Simulation summary

When hausmannite (Mn3O4) (wavelength: 671) is calculated with HSE06, the refractive index at 671 nm on HSE06's bands is 2.16 and the birefringence at 671 nm on HSE06's bands is 0.306.